Task: estimate the BEEF-vdW result for neutral antisite gallium on the boron sublattice in GaNi3LaB (space group P-31m) (vs. pure elements, 36 atoms/cell) (remark: doubtful: it includes the strain energy of another functional's geometry).
Answer: E_f 1.55 eV

Q: What does r2SCAN meta-GGA give for iridium substituting for ruthenium in NiRuCa2Ge2 (space group P-4m2) (1 of 4 replaced)?
A: The unit-cell parameter a is 4.087 angstrom, the cell length c is 7.036 angstrom, the average distance from the impurity site to the 4 nearest atoms is 2.488 angstrom and the relative variation of the volume per atom is 0.144 %.

Q: What does HISS give for the (010) surface of CuCd2InSe4 (space group Cm) (4.2 Å film)?
A: The ionization potential is 6.20 eV.

Task: estimate the r2SCAN meta-GGA result for La2CrNiO6 (space group R-3).
Answer: calculated density 6.913 g/cm^3, mean nearest-neighbour distance 2.032 angstrom, unit-cell parameter a 5.528 angstrom, cell length c 13.19 angstrom, average distance between Ni and its 6 nearest neighbours 2.014 angstrom and average distance between Cr and its 6 nearest neighbours 1.926 angstrom

Task: estimate the HISS result for the (110) surface plane of AlZnMg3 (space group C2/m) (thickness t = 4.2 Å).
Answer: workfunction 3.38 eV

Task: estimate the DD-r2SCANH result for a neutral vacant hydrogen site in portlandite CaH2O2 (70 atoms per supercell).
Answer: calculated gap between the highest occupied and lowest unoccupied levels 6.388 eV, cell spin magnetic moment 1 μ_B and maximum spin magnetic moment on a single atom 0.755 μ_B

Task: estimate the r2SCAN meta-GGA result for a (001)-cut slab of BiRuPb2O6 (approximately 8 Å thick, indexed in the unit cell of the ordered structure) (remark: not the ground state).
Answer: CBM depth below vacuum 4.02 eV

Task: estimate the HSE06 hybrid DFT result for lithium substituting for tin in alpha-PbO2-type SnO2 (1 of 16 replaced).
Answer: unit-cell parameter a 4.690 angstrom, lattice parameter b 5.780 angstrom, cell length c 5.242 angstrom, average distance from the impurity site to the 6 nearest atoms 2.060 angstrom and relative variation of the volume per atom 0.384 %